Calculated properties

1. tetragonal K2MnV2O7 in P-42_1m, No. 113: HSE06, on the structure from r2SCAN+U, of the electrons alone, at long wavelengths birefringence 0.158, refractive index 1.699